DFT results

interstitial H at the interface between SiO2 and Si0.5Ge0.5(001) strained to the Si lattice, amorphous SiO2 layer, 0.6 Å away from interface 1, bonded to 1 silicon atom(s) when the charge is +1 and 1 when it is -1 by r2SCAN meta-GGA (remark: one site in one model; one charge is only metastable; includes a wider rearrangement of the stack; its rebonding leaves an atom further out short of a bond; the same calculation in HSE06 missed its lab check) -> transition level above valence band of Si0.5Ge0.5 (0/-1) 0.53 eV
interstitial hydrogen near the interface of a HfO2/SiO2 stack on Si0.5Ge0.5(001) strained to the Si lattice, 0.6 Å into the amorphous SiO2 from interface 1, the upper (001) face of Si0.5Ge0.5 against SiO2, bonded to 1 Ge + 1 Si at charge +1, bonded to 1 Si at charge -1 by HISS (remark: one site in one model; its rebonding leaves an atom further out short of a bond; the same calculation in HSE06 missed its lab check) -> transition level above valence band of Si0.5Ge0.5 (0/-1) 0.62 eV